Within B3LYP-D4/C-PCM, the first transition state in the aqueous cleavage of the Ta-N bond of TaO(OH)2-NHTaO(OH)2 (a cluster model of the oxidised surface of a nitride of Ta) by F⁻ (3 further explicit waters, etchant at 1 mol/L, a path on which the metal first binds the new group; at this point: Ta-F forms) is found to have a Ta-N distance (bond to the leaving group) of 2.243 Å, a magnitude of the imaginary frequency of 86 cm-1, a Ta-F distance (forming bond) of 2.818 Å and an angle between the forming bond and the bond to the leaving group of 89 degrees.